First-principles data

crystal; system; method; remark; oxygen-17 quadrupolar coupling C_Q [MHz]
a-InGaZnO₄ (cooling rate 270 K/ps); "O atom (bonded to 2 In, 1 Ga and 1 Zn; 3.44 Å from the defect) at interstitial H (charge -1; as a hydroxyl; nearest metals Ga at 2.4 Å, In at 2.6 Å, In at 2.6 Å, Zn at 3.0 Å and Ga at 3.2 Å)"; HSE06 on r2SCAN geometries; "such values missed their lab check; a learned potential made the glass; it may ionize in a larger cell; metals trap two of the electrons, and in HSE06 such forms are almost never as stable as charge +1; includes a lasting rearrangement of the glass"; 3.20